First-principles data

formula & space group & system & theory & cell volume per atom [A^3/atom] \\
\hline
ordered Sn$_{0.25}$Si$_{0.75}$ & #156 & -1% biaxial strain in the (0001) plane & GFN1-xTB (tight binding) & 23.8 \\
RuMo & R-3m & - & PET-OMAD-S (machine-learned potential) & 14.4 \\